When the AlIn2PAs2 (100) surface [I-4m2] (8.3 Å slab) is calculated with TPSS, the E_vac − E_CBM is 3.89 eV.

When the CdCu2SiS4 (100) surface [I-42m] (13.5 Å slab) is calculated with DFT-LDA, the E_vac − E_CBM is 5.15 eV.